Calculated properties

Within r2SCAN ΔSCF on r2SCAN+rVV10 geometries, a Cl atom (bonded to Si, and to Hf of the surface) of intact adsorbed SiCl2 on hydroxylated monoclinic HfO2 (-111) facet with 2.3 terminal OH and 2.3 μ-OH groups per nm² (coverage 0.76 per nm²) (remark: not checked against measurements; at best metastable, as a reacted form is lower) is found to have a Cl 2p3/2 binding energy minus that of Cl bonded to Si in gaseous SiCl2 of -2.55 eV, an initial-state component of the Cl 2p3/2 binding energy shift with respect to Cl bound to Si in gaseous SiCl2 of -1.06 eV and a final-state component ΔE_final of the Cl 2p3/2 shift from Cl bonded to Si in SiCl2 gas of -1.49 eV.